formula; case; functional; remark; calculated undoped host band gap [eV]
Zn2SnO4 (P4122) with Ta at 3.1×10²¹ cm⁻³ on 25% of Sn sites; neutral dopants arranged periodically, fixed undoped r2SCAN cell, without spin-orbit interaction; HSE06 on r2SCAN geometries; not checked against measurements; 3.228